Computed values

Calculations on orthorhombic Fe2CoPt (Amm2) (+3% uniaxial deformation along [001]) with EAM (force field) yield a volume of 11.8 Å³/atom.